Q: What does r²SCAN+rVV10 give for Cs₂La₃Ga₅Si₄ (C2/m)?
A: The net spin moment is 0.00 μB per atom.

Task: estimate the r2SCAN meta-GGA result for Pb₂Sc₆N₃S₂ (P3̄m1).
Answer: net spin moment 0.05 μB per atom

Task: estimate the r2SCAN meta-GGA result for ThAuH (Cmcm).
Answer: net spin moment 0.00 μB per atom

Task: estimate the r²SCAN+U result for Ga₅Cr₃O₁₂ (P2₁/m) (remark: the magnetic order is undecided).
Answer: net spin moment 0.15 μB per atom

Task: estimate the r2SCAN meta-GGA result for CuZr₈N₈S₅ (P2/m).
Answer: net spin moment 0.00 μB per atom

Task: estimate the r²SCAN+rVV10 result for MgAu₂SiTe₄ (I4̄2m).
Answer: net spin moment 0.00 μB per atom

Task: estimate the r2SCAN meta-GGA result for InAl₂Sb₃ (Cmc2₁).
Answer: net spin moment 0.00 μB per atom

Task: estimate the r2SCAN meta-GGA result for Y₄AuS₂ (Cmcm).
Answer: net spin moment 0.00 μB per atom

Task: estimate the r2SCAN meta-GGA result for Sr₂CuTeF₃ (P4/nmm).
Answer: net spin moment 0.00 μB per atom

Task: estimate the r²SCANh result for Ca₁₆AuTi₁₅O₄₈ (P1̄) (remark: the magnetic order is undecided).
Answer: net spin moment 0.01 μB per atom

Task: estimate the r2SCAN meta-GGA result for Lu₂Co₃Ga (R3̄m) (remark: the magnetic order is undecided).
Answer: net spin moment 0.64 μB per atom

Q: What does r²SCAN+rVV10 give for CsGaSe₃ (R3̄)?
A: The net spin moment is 0.00 μB per atom.

Task: estimate the r2SCAN meta-GGA result for ScTa₄C₅ (I4/m).
Answer: net spin moment 0.00 μB per atom

Task: estimate the r2SCAN meta-GGA result for CaCdTe2O8 (P2/c).
Answer: net spin moment 0.00 μB per atom

Q: What does HSE06 hybrid DFT give for olivine-type NaErGeO₄ (remark: 4f moments left out)?
A: The net spin moment is 0.00 μB per atom.

Q: What does MS2 give for Pd6SiAs (Pmc21)?
A: The net spin moment is 0.00 μB per atom.